DFT results

r2SCAN meta-GGA predicts that an O atom (bonded to 3 Ga; 2.75 Å from the defect) at interstitial H (charge -1; as a hydroxyl; nearest metals Zn at 2.1 Å, Ga at 2.4 Å, In at 2.5 Å, Zn at 2.6 Å and Zn at 2.7 Å) in amorphous InGaZnO₄ (a-InGaZnO₄) (remark: such values missed their lab check; a learned potential made the glass; metals trap two of the electrons, and in HSE06 such forms are almost never as stable as charge +1; includes a lasting rearrangement of the glass) has an electric quadrupole coupling constant C_Q of the O-17 nucleus of 4.44 MHz and an asymmetry ηQ of the quadrupole coupling tensor of 0.27.
transition-state theory on optB88-vdW//r²SCAN+rVV10 gives bis(cyclopentadienyl)dihydridomolybdenum adsorbed on a full inhibitor layer of aniline (bound by aniline → C6H6N* + ½ H2; 2.6 per nm²) on bare Mo(110) surface (1.54 nm² cell) (remark: not checked against measurements; with estimated vibrations) an Arrhenius activation energy for molecular desorption (250 °C) of 0.74 eV, a decadic logarithm of the molecular desorption rate constant in s⁻¹ at 150 °C of 8.2, a decadic logarithm of the molecular desorption rate constant in s⁻¹ at 250 °C of 9.9 and a decadic logarithm of the molecular desorption rate constant in s⁻¹ at 350 °C of 11.0.
transition-state theory on rev-vdW-DF2//r²SCAN+rVV10 (no better than guessing on published processes) gives the initial uptake of bis(ethylcyclopentadienyl)ruthenium after the inhibitor bis(dimethylamino)dimethylsilane (100 Pa; a layer with a one-molecule gap in each cell wherever it stays, which leaves SiOCH with none) on Cu with native oxide, represented by Cu₂O(100) bearing 5.6 bridging OH/nm², compared to SiOCH-like methylated a-SiO₂ bearing 2.8 Si-CH₃/nm² and 1.4 OH/nm² (precursor at 10 Pa) (remark: this method missed its lab check on sticking probabilities; first steps on ideal surfaces, not a film's selectivity; one patch of a glass that a learned potential made; the slab may have a lower form; this approach missed its lab check on selectivity; uptake on SiOCH may be too high; uptake on oxidised Cu is rough) an orders of magnitude in uptake-rate ratio, oxidized Cu over SiOCH, at 250 °C of 7.1 and an orders of magnitude in uptake-rate ratio, oxidized Cu over SiOCH, at 350 °C of 5.4.
ωB97X-D3(BJ) predicts that gaseous Si(OEt)3 (name: triethoxosilicon) has a center–ligand internuclear distance R(Si–O) of 1.643 Å, a minimum bond angle θ(O–Si–O) of 108 ° and a largest ∠O–Si–O of 109 °.